{"formula": "Co(CO)3(NO)/RuAl(110) adsorption system with a bare substrate", "case": "coverage 1.00 per nm², reacted: split into CoC2NO3 (on Al and Ru) and CO (on Ru), 1 Co-C bond opened", "xc": "rev-vdW-DF2", "remark": "the same calculation in r2SCAN+rVV10 missed its lab check; other products may be lower", "reactive adsorption energy E_ads vs. gas-phase adsorbate (more negative = stronger binding) [eV]": -4.25}
{"formula": "BuSH adsorbed on W(110), with half a layer of O in threefold hollows (2×1)", "case": "coverage 0.88 per nm², reacted: split into C4H9S (on W) and H (on W), 1 S-H bond opened", "xc": "vdW-DF2", "remark": "not checked against measurements; other products may be lower", "reactive adsorption energy E_ads vs. gas-phase adsorbate (more negative = stronger binding) [eV]": -1.63}